Computed values

BiSbTe$_3$ (space group P2/m), tantalum incorporated on the antimony sublattice ($\mathrm{Ta_{Sb}}$), an ordered alloy; HSE (remark: an unsure finite-size correction; a charge may not be stable; this method missed its lab check on levels); no-phonon line energy for hole trapping by the defect in charge state +1 0.39 eV; relaxation energy E$_{rel}$ (hole capture, initial charge +1) 0.10 eV; PL band maximum ħω_max for radiative capture of a VBM hole in charge state +1 0.30 eV; FWHM at 300 K of the luminescence from hole capture by a centre of charge +1 0.17 eV
zircon-type HfSiO$_4$, tin incorporated on the hafnium sublattice ($\mathrm{Sn_{Hf}}$), charge +1, spin 1/2, about C1 symmetry, nucleus: O with 1 Si at 1.66 Å and 2 Hf at 2.20 to 2.27 Å, 2.35 Å from the atom with the most spin; DD-PBE0 on HSE06 geometries; isotropic ¹⁷O HFCC -48.2 MHz; A$_{dip}$(¹⁷O) (A∥ = A$_{iso}$ + 2A_dip) -52.5 MHz; quadrupolar coupling constant χ of oxygen-17 4.06 MHz; spin-up minus spin-down electron count in the atom's Voronoi cell 0.314 electrons
m-HfO$_2$, zirconium incorporated on the hafnium sublattice complexed with lanthanum incorporated on the hafnium sublattice ($\mathrm{Zr_{Hf}}$–$\mathrm{La_{Hf}}$), charge +2, spin 3/2, about C1 symmetry, nucleus: O with 3 Hf at 2.13 to 2.28 Å and 1 O at 2.37 Å, with the most spin; HSE; ¹⁷O A-tensor eigenvalue of smallest magnitude 25.1 MHz; intermediate-magnitude principal value of the ¹⁷O hyperfine tensor 25.2 MHz; largest-magnitude principal value of the ¹⁷O hyperfine tensor -95.6 MHz; core-polarization contribution to the ¹⁷O isotropic hyperfine coupling constant 34.2 MHz
BH$_3$* + Br* → BH$_2$* + HBr* step on the (110) surface of W; rev-vdW-DF2 (remark: not checked against measurements); ΔE$_r$ (each adsorbed species calculated separately) 2.28 eV
α-Al2O3 (space group R-3c), Mg on Al's site, net spin 1 μB at charge 0 and 0 μB at charge -1; HISS + one-dimensional multiphonon theory with HSE06 coupling (remark: from an extrapolated curve; near or past the s-wave limit, so it only shows fast capture; such values missed their lab check badly, and real capture can be far faster); hole-capture cross section of the -1 charge state at 300 K, direct multiphonon process 1.6e-13 cm²
TiSi2 (space group Cmcm), Rh on Ti's site, rich limits set by the pure elements or spontaneous vacancies, ignoring other compounds; PBEsol on r2SCAN geometries (remark: not checked against measurements); solution energy of Rh under Ti-rich conditions, relative to bulk Rh 1.93 eV; solution energy of Rh under Si-rich conditions, relative to bulk Rh -0.09 eV
the reaction Pt(CH3)2(CO)2* → Pt(CH2)(CH3)(CO)2* + H* on Si-terminated PtSi(011) (axes b < a < c) precovered with 17.7 Pt per nm², 1.58 nm² cell; harmonic transition-state theory on optB88-vdW//rev-vdW-DF2 (remark: the same calculation in rev-vdW-DF2 missed its lab check on clean surfaces' barriers; an adsorbed state may be short-lived; it may split as it lands; the surface itself rearranges; only an estimate, as no saddle converged; may be too fast, as any rise to the separated fragments isn't counted); decadic logarithm of the forward rate coefficient in s⁻¹ at 200 °C 6.8; decadic logarithm of the forward rate coefficient in s⁻¹ at 300 °C 7.8; decadic logarithm of the forward rate coefficient in s⁻¹ at 400 °C 8.5
initially bare TiN(100), after adding 8.4 Cl per nm², one impact of a neutral 50 eV Ar atom, incident along the normal, aimed at a point 0.1 Å from the highest atom, which is Cl, on a line that passes 0.10 Å from Cl 2.2 Å above the top and 0.10 Å from Ti at the top, slab at 0 K, depths below the host's highest atom, negative above it; r2SCAN molecular dynamics (remark: one trajectory, not a mean); projectile d$_{NN}$ (t = 0.8 fs) 3.67 Å; projectile d$_{NN}$ (t = 5 fs) 3.02 Å; projectile d$_{NN}$ (t = 9.2 fs) 2.38 Å; projectile d$_{NN}$ (t = 13.5 fs) 1.76 Å; projectile d$_{NN}$ (t = 18.7 fs) 1.33 Å; projectile d$_{NN}$ (t = 20 fs) 1.35 Å
aqueous oxidation of the Ge-Si bond of Ge(OH)-Si at a corner of a ten-atom cage cut from silicon and capped with H, as on a (111) face, with Si elsewhere (a cluster model of SiGe) by HO2⁻, 3 further explicit waters, etchant at 1 mol/L, multistep oxidation; ωB97M-V/C-PCM//B3LYP-D4 (remark: this method missed its lab check; ωB97M-V's barriers for Ge and SiGe are far above those from measured etch rates); ΔG‡ at 25 °C (maximum rise in G from the reactants or any prior minimum) 28.5 kJ mol⁻¹; decadic logarithm of the Eyring–Polanyi rate per bond in s⁻¹ at 25 °C with etchant at 1 mol dm⁻³ 7.8
Ni(iPr-amd)2 adsorbed on Al-terminated Ni2Al3(10-11), iPr-amd: N,N'-diisopropylacetamidinate; detailed balance with unit sticking on RPBE//rev-vdW-DF2 (remark: the same calculation in rev-vdW-DF2 missed its lab check on binding energies; some starts fell apart, so it may be short-lived); log₁₀ of the desorption rate coefficient in s⁻¹ at 200 °C 0.9; log₁₀ of the desorption rate coefficient in s⁻¹ at 300 °C 4.7; log₁₀ of the desorption rate coefficient in s⁻¹ at 400 °C 7.3
monoclinic ZrO2 (space group P21/c), Al on Zr's site next to Ge on Zr's site, in its lowest form at each charge; DD-r2SCAN (remark: not checked against measurements); V$_{rel}$ (q = -3, E$_F$ = VBM) 11.0 Å3; charge-state -3 relaxation volume, Fermi level pinned to the conduction band edge 10.0 Å3; strain derivative of the defect formation energy, dE_f/dε, for biaxial tension in the (001) plane, q = -3, E$_F$ at the VBM -45 meV/%; slope of defect formation energy vs. tensile strain, uniaxial stress along [100], charge -3, Fermi level at the valence band edge -208 meV/%
Li_Zr in a-ZrB$_2$, mean over sites; r²SCAN (remark: not checked against measurements; a learned potential made the glass); site-substitution energy against elemental bulk Li and Zr 1.70 eV